Task: estimate the DFT (r2SCAN) result for Pd₅CuAs [P4/mmm, #123].
Answer: bulk modulus B0 166 GPa

Q: What does DFT (r2SCAN) give for Y₂AuZn [P4/mmm, #123]?
A: The bulk modulus B0 is 78 GPa.

Task: estimate the DFT (r2SCAN) result for Ba5Al5P [P-6m2].
Answer: bulk modulus B0 33 GPa

Task: estimate the DFT (r2SCAN) result for BaPdTeO6 [P312].
Answer: bulk modulus B0 100 GPa

Q: What does DFT (r2SCAN) give for Ca₃Al₂Ge₂ [Immm, #71]?
A: The bulk modulus B0 is 51 GPa.

Task: estimate the DFT (r2SCAN) result for SrMg3Cu2 [P6/mmm].
Answer: bulk modulus B0 45 GPa

Task: estimate the DFT (r2SCAN) result for La₃Cu₂In₇ [Cmmm, #65].
Answer: bulk modulus B0 65 GPa

Task: estimate the DFT (r2SCAN) result for SrIn₂F₈ [C2/m, #12].
Answer: bulk modulus B0 107 GPa

Task: estimate the r²SCAN+U result for Ba₃Hf₂VO₉ [C2/m, #12].
Answer: bulk modulus B0 167 GPa

Q: What does r²SCAN+rVV10 give for Ba2Cd [I4/mmm]?
A: The bulk modulus B0 is 15 GPa.

Task: estimate the r²SCAN+rVV10 result for Ca₂Sn₂Bi₃ [C2/m, #12].
Answer: bulk modulus B0 38 GPa

Q: What does DFT (r2SCAN) give for NbWRh₆ [P6̄m2, #187]?
A: The bulk modulus B0 is 294 GPa.

Task: estimate the DFT (r2SCAN) result for Y2CuIn8 [P4/mmm].
Answer: bulk modulus B0 62 GPa

Task: estimate the DFT (r2SCAN) result for Sr4Zn [I4/mmm].
Answer: bulk modulus B0 16 GPa

Task: estimate the r²SCAN+U result for Fe₃B₇O₁₄ [Cc, #9].
Answer: bulk modulus B0 144 GPa

Q: What does DFT (r2SCAN) give for Pr₃Si₂O₇Cl₃ [P2₁, #4]?
A: The bulk modulus B0 is 91 GPa.

Q: What does r²SCAN+rVV10 give for Cu₂HgSiTe₃Se [Cm, #8]?
A: The bulk modulus B0 is 59 GPa.

Q: What does DFT (r2SCAN) give for La₄CoZn₃ [P4/mmm, #123]?
A: The bulk modulus B0 is 50 GPa.

Task: estimate the r²SCAN+U result for V₄O₅F₇ [P1, #1].
Answer: bulk modulus B0 33 GPa

Q: What does DFT (r2SCAN) give for Nd₃NiGa₁₀ [Pmmm, #47]?
A: The bulk modulus B0 is 86 GPa.

Q: What does DFT (r2SCAN) give for Hf4ZnGaN2 [P-6m2]?
A: The bulk modulus B0 is 163 GPa.

Task: estimate the r²SCAN+rVV10 result for SrPtSb [P6̄m2, #187].
Answer: bulk modulus B0 70 GPa

Q: What does DFT (r2SCAN) give for NdNi₄Cd [F4̄3m, #216]?
A: The bulk modulus B0 is 136 GPa.

Q: What does r²SCAN+U give for MnFe3V2(PO4)6 [P1]?
A: The bulk modulus B0 is 153 GPa.